formula & symmetry & case & theory & result \\
\hline
Cr5B & I4/mmm & - & r²SCAN & calculated energy gap 0.00 eV \\
Co9H7 & P-31m & - & r²SCAN & G-modulus 92 GPa; Young's modulus E 235 GPa \\
AuSnO(BO3) & P-1 & - & r2SCAN+rVV10 & E_form -1.59 eV atom⁻¹ \\
BaLa3As3S & P6_3/mmc & - & r²SCAN & net magnetic moment μ 0.00 μB per atom \\
AgPSe & Pnma & (011) surface & r2SCAN+rVV10 & γ_surf 0.40 J m-2 \\
TlAgF4 & P2_1/c & - & r²SCAN & G-modulus 16 GPa; Young's modulus E 44 GPa \\
Mg2Al4ZrSiN8 & P1 & substrate: AlN(0001) & r²SCAN & misfit strain for the best simple lattice match to AlN(0001) 4.5 %; area of the smallest interface cell matching the AlN(0001) substrate to within 2% 176 Å² \\
LuFe2SiC & Cmcm & - & r²SCAN & calculated energy gap 0.00 eV \\
PS3 & C2 & - & r2SCAN+rVV10 & bulk modulus K 15 GPa \\
ThCuSbSe & P2_1/c & - & r²SCAN & cell volume per atom 23.5 Å³ per atom \\
Ni2Rh2O5 & P321 & - & r2SCAN+U & calculated smallest direct gap 1.14 eV \\
Co5Al6 & Immm & - & r²SCAN & G-modulus 112 GPa; Young's modulus E 269 GPa \\